Calculated properties

Crystal, Symmetry, Case, Theory, Remark, Result
NbMo, No. 221, -, r2SCAN, -, density of states N(E) averaged over approximately E_F ± 0.2 eV 0.567 states/eV per atom; avg. Fermi velocity v_F 8.569 10⁵ m/s; total-energy difference E − E_Cmm2 -64.66 meV/atom
SiIn, No. 119, -, optB86b-vdW, -, density of states N(E) averaged over approximately E_F ± 0.2 eV 0.488 states/eV per atom; avg. Fermi velocity v_F 10.23 10⁵ m/s
ordered Cd0.5Mg0.5S0.75Te0.25, No. 47, at 4 GPa, PBEsol, -, density of states N(E) averaged over approximately E_F ± 0.2 eV 0.080 states/eV per atom
rutile palladium difluoride, No. 136, -, r²SCAN+rVV10, -, density of states N(E) averaged over approximately E_F ± 0.2 eV 0.828 states/eV per atom
titanium monoaluminide, No. 187, -, PBEsol, -, density of states N(E) averaged over approximately E_F ± 0.2 eV 1.252 states/eV per atom; avg. Fermi velocity v_F 2.952 10⁵ m/s; maximum site-projected spin moment 0.000 μB
GeSiCSn, Pmm2, -, optB88-vdW, -, density of states N(E) averaged over approximately E_F ± 0.2 eV 0.410 states/eV per atom; avg. Fermi velocity v_F 6.830 10⁵ m/s
ordered Sn0.25Si0.25Ge0.5, No. 160, -, LAK, -, density of states N(E) averaged over approximately E_F ± 0.2 eV 0.014 states/eV per atom
VWSi4, No. 12, -, WC, -, density of states N(E) averaged over approximately E_F ± 0.2 eV 0.334 states/eV per atom
TaNbSe5, No. 107, at 6 GPa, WC, -, density of states N(E) averaged over approximately E_F ± 0.2 eV 0.704 states/eV per atom
AgCu2Sn, No. 166, at 4.5 GPa, PBEsol, -, density of states N(E) averaged over approximately E_F ± 0.2 eV 0.221 states/eV per atom
FeCo2Ni, No. 65, -1.5% biaxial strain in the (001) plane, PBEsol, -, density of states N(E) averaged over approximately E_F ± 0.2 eV 0.937 states/eV per atom; avg. Fermi velocity v_F 2.913 10⁵ m/s; spin polarization ratio near the Fermi energy -68.05 %; maximum site-projected spin moment 2.580 μB
WC-type molybdenum monophosphide, -, -3% biaxial strain in the (10-10) plane, vdW-DF-cx, -, density of states N(E) averaged over approximately E_F ± 0.2 eV 0.399 states/eV per atom; avg. Fermi velocity v_F 6.116 10⁵ m/s; total energy per atom referenced to zero strain 38.77 meV/atom; average in-plane stress (σ_xx + σ_yy)/2 (tensile > 0) -14.62 GPa
β-niobium subnitride, -, -1.2% biaxial strain in the (0001) plane, WC, "doubtful: the k-mesh, or the interpolation on it, may be too coarse", density of states N(E) averaged over approximately E_F ± 0.2 eV 0.370 states/eV per atom
ReSSe, No. 160, -, RPBE, -, density of states N(E) averaged over approximately E_F ± 0.2 eV 0.926 states/eV per atom; avg. Fermi velocity v_F 2.553 10⁵ m/s
AuIn2Sn2Sb, No. 160, -1.2% biaxial strain in the (0001) plane, r2SCAN, -, density of states N(E) averaged over approximately E_F ± 0.2 eV 0.385 states/eV per atom; average in-plane stress (σ_xx + σ_yy)/2 (tensile > 0) -0.857 GPa
ordered Sr0.5Ca0.5RuO3, No. 38, -2% uniaxial strain along [010], PBEsol, -, density of states N(E) averaged over approximately E_F ± 0.2 eV 0.709 states/eV per atom; total energy per atom referenced to zero strain 5.401 meV/atom; uniaxial stress (tension positive) -6.842 GPa
platinum, -, -, LDA, -, density of states N(E) averaged over approximately E_F ± 0.2 eV 1.741 states/eV per atom; avg. Fermi velocity v_F 4.476 10⁵ m/s
bcc nickel, -, -, r2SCAN, -, density of states N(E) averaged over approximately E_F ± 0.2 eV 1.640 states/eV per atom; avg. Fermi velocity v_F 3.275 10⁵ m/s
TaVCo6, P-6m2, -, AM05, -, density of states N(E) averaged over approximately E_F ± 0.2 eV 0.964 states/eV per atom
PbSi3CGe3, Pmm2, +1% biaxial strain in the (100) plane, PBEsol, -, density of states N(E) averaged over approximately E_F ± 0.2 eV 0.208 states/eV per atom; total energy per atom referenced to zero strain 2.067 meV/atom; average in-plane stress (σ_xx + σ_yy)/2 (tensile > 0) 1.661 GPa
Sc4CN3, No. 221, -, PBEsol, -, density of states N(E) averaged over approximately E_F ± 0.2 eV 0.236 states/eV per atom
ScSi3, No. 221, on the lattice of ScGa3, PBE, doubtful, density of states N(E) averaged over approximately E_F ± 0.2 eV 0.471 states/eV per atom; avg. Fermi velocity v_F 6.941 10⁵ m/s
CSi7, Amm2, at 1.5 GPa, LDA, -, density of states N(E) averaged over approximately E_F ± 0.2 eV 0.090 states/eV per atom
cubic Laves phase NbCo2, -, -0.75% biaxial strain in the (110) plane, PBE, -, density of states N(E) averaged over approximately E_F ± 0.2 eV 1.616 states/eV per atom; total energy per atom referenced to zero strain 2.113 meV/atom; average in-plane stress (σ_xx + σ_yy)/2 (tensile > 0) -3.378 GPa